Simulation summary

With r²SCAN+rVV10 with HSE06 band edges, we obtain for silicon in an interstitial position in cubic aluminum antimonide (best-case growth conditions for incorporation, μ_Si = 0 eV with the elemental standard state as zero) (remark: a lower state may be missing; the defect may not keep this charge in a larger cell; an unsure finite-size correction; not checked against measurements) a formation energy at the VBM for charge state +3 of 2.65 eV. Calculations on gas-phase NH3 activation by Rh(CH2CHCH2)(CO)2 through oxidative addition to yield RhH(CH2CHCH2)(NH2)(CO)2 with ωB97X-D3(BJ) (remark: a species has a lower, rearranged form) yield a product N-H distance for the bond that was broken of 2.49 Å, a Mayer bond order between the formerly bonded N and H atoms in the product of 0.05, a product Rh-N bond length (bond formed by the reaction) of 2.07 Å, a Mayer bond order between the newly bonded Rh and N atoms in the product of 0.82, a product Rh-H bond length (bond formed by the reaction) of 1.56 Å and a Mayer bond order between the newly bonded Rh and H atoms in the product of 0.84. With a collision-limit estimate on ωB97M-V//PBE0-D3(BJ), we obtain for the gas-phase reaction Sn(CF3)4 → Sn(CF3)3 + CF3 (remark: not checked against measurements) an upper limit of log10 k∞ (k∞ in s⁻¹) at 200 °C of -8.5, an upper limit of log10 k∞ (k∞ in s⁻¹) at 300 °C of -3.5 and an upper limit of log10 k∞ (k∞ in s⁻¹) at 400 °C of 0.0. Calculations on bond cleavage in Ta(NH2)F3* yielding Ta(NH2)F2* + F* on ε-TaN(10-11) terminated by N atoms with r²SCAN+rVV10//rev-vdW-DF2 (remark: this method puts whole depositions too far uphill) yield a reaction energy E_rxn, non-interacting separate adsorbates of -0.52 eV.